formula & symmetry & system & functional & remark & result \\
\hline
trigonal Cu2Al3 & P-3m1, #164 & freestanding (10-10) thin film (t = 1.14 nm), 10 atomic layers, Al-terminated on both sides, T = 300 K, transport along [1-210], projected onto atomic spheres & r²SCAN & - & relative contribution of atomic layer 1 from the top (aluminum) to the ballistic conductance 7.6 %; ballistic conductance projected onto layer 2 from the top (Al + Cu), normalized to the total 15.0 %; ballistic conductance projected onto layer 3 from the top (Al + Cu), normalized to the total 12.7 %; relative contribution of atomic layer 4 from the top (aluminum) to the ballistic conductance 3.6 %; ballistic conductance projected onto layer 5 from the top (Al + Cu), normalized to the total 11.1 % \\
rutile SnO2 & P4_2/mnm, #136 & substitutional mercury on the tin site, charge +1, spin 1/2, about C2h symmetry, nucleus: O with 1 Hg at 2.04 Å and 2 Sn at 2.11 Å, 3.01 Å from the atom with the most spin, mean of 2 alike & PBEsol on HSE06 geometries & - & isotropic part of the ¹⁷O hyperfine tensor -8.18 MHz; axial component of the ¹⁷O hyperfine tensor, (A∥ − A_iso)/2 -5.25 MHz; ¹⁷O quadrupolar coupling constant CQ -10.1 MHz; net spin within the atom's Voronoi cell 0.030 electrons \\
amorphous In-Zn oxide (In:Zn = 5:1) & - & O atom (bonded to 4 In at 2.05 to 2.28 Å), defect-free, quenched sample 6 & r²SCAN & such values missed their lab check; a learned potential made the glass & ¹⁷O QCC (C_Q) 2.02 MHz; EFG tensor asymmetry 0.25 \\
low-density amorphous InGaZnO4 (5.24 g/cm³) & - & In atom (bonded to 5 O; to 4 O without the defect; 3.56 Å from the defect) at interstitial H (charge +1; as a hydroxyl; nearest metals Ga at 2.4 Å, Ga at 2.6 Å, In at 2.8 Å, In at 3.1 Å and Zn at 3.3 Å) & LAK on r²SCAN geometries & such values missed their lab check, which had only other elements; a learned potential made the glass; includes a lasting rearrangement of the glass & C_Q(¹¹⁵In) 367 MHz \\
clean InP(110) & - & reaction NH3(g) → NH2* + H* (dissociative adsorption; NH2 goes to the In atom and H to the P atom) at two bonded surface atoms (bare In and bare P), 1.47 nm² cell & r²SCAN+rVV10 & not checked against measurements & E_ads before reaction (negative = bound) -1.26 eV; product energy relative to the isolated reactants 0.52 eV; reaction energy from infinitely separated reactants to the product, best site found -0.16 eV \\
unbroken Si-O bond near the HfO2-on-Si(001) interface & - & 0.4 Å into the Si from interface 1, the upper (001) face of Si against HfO2, total charge 0, reaction: Si-O + H2O → Si-OH + H-O & HSE06 & one path at one site in one model; the bonds that change differ from those named; not checked against measurements & formation energy of the initial state from the neutral site and gas-phase H2O 0.24 eV; ETS − E(site⁰) − E(H2O, gas) 1.66 eV; FS energy referenced to the separated reactants, neutral site and gas-phase H2O 0.80 eV \\
bare (110) surface of rutile TiO2 & - & surface O atom (bonded to 3 Ti, and to Hf of the adsorbate; 1.2 Å below the adsorbate-free surface's top heavy atom) beside reacted Hf(NMe2)4 (split into C6H18HfN3 (on O and Ti) and C2H6N (on Ti)), 0.87 nm⁻² coverage & r²SCAN on r²SCAN+rVV10 geometries & other products may be lower & ground-state Bader charge of O -1.26 e; Bader charge on core-ionised O, counting the hole's positive charge -0.81 e \\
amorphous In-Ga-Zn-O (In:Ga:Zn = 1:4:1) & - & In atom (with a share of the trapped electrons; neighbours O at 2.16, 2.21 and 2.30 Å; nearest metal Ga at 2.99 Å; 3.71 Å from the defect) at interstitial H (charge -1; as a hydroxyl; nearest metals Ga at 2.4 Å, Ga at 2.7 Å, In at 2.8 Å, In at 3.0 Å and Ga at 3.1 Å) & HSE06 on r²SCAN geometries & such values missed their lab check, which had only other elements; a learned potential made the glass; metals trap two of the electrons, and in HSE06 such forms are almost never as stable as charge +1 & C_Q(¹¹⁵In) -386 MHz; EFG tensor asymmetry 0.65 \\
reaction SiH3CH3* → SiH2CH3* + H* on Si-terminated MnP-type RhSi(011) (axes b < a < c) precovered with 20.2 Rh per nm² & - & surface cell area 1.58 nm² & RPBE//rev-vdW-DF2 & it may split as it lands; the saddle has no imaginary mode on a rigid slab; the saddle is mainly another motion than the bond's breaking; further bonds break past the saddle & Ea from the adsorbed reactant 0.07 eV \\
amorphous In-Ga-Zn oxide (In:Ga:Zn = 3:2:1) & - & Ga atom (bonded to 4 O; 3.91 Å from the defect) at an O vacancy holding one H (charge +1; as H on metal; the missing O was bonded to 1 In and 2 Ga; nearest metals Ga at 1.7 Å, Ga at 2.1 Å, In at 2.5 Å, Ga at 3.0 Å and Zn at 3.6 Å) & r²SCAN & not checked against measurements; a learned potential made the glass; without the cell's charged background, about 0.2 eV higher per unit of positive charge; with the core hole its sign may differ & initial-state ΔBE(Ga 1s) vs. the Ga mean in the defect-free film 0.16 eV; Ga 1s binding energy shift in the initial-state approximation, relative to the same atom without the defect -0.12 eV \\
Nb & Im-3m & interstitial C next to a vacancy of Nb & r²SCAN & not checked against measurements & relative formation energy of C (most stable site = 0) 2.92 eV \\
surface-hydroxylated m-HfO2(-111) (2.3 OH_t and 2.3 OH_br per nm²) & - & surface O atom (bonded to 3 Hf, and to Si of the adsorbate; 1.4 Å below the adsorbate-free surface's top heavy atom) beside the adsorbed product of the step O-SiH2(NEt2)* + H2O → O-SiH2(OH)* + HNEt2 (earlier: SiH2(NEt2)2 binds at O-H and loses NEt2 as HNEt2), 0.76 nm⁻² coverage & HSE06 ΔSCF on r²SCAN+rVV10 geometries & its lab check passed, but had no case like this; the product may have lower forms & EB(O 1s) (adsorbate-free surface E_vac = 0, calibrated to one experimental line) 535.70 eV; O 1s core-level shift with respect to the substrate line 0.50 eV \\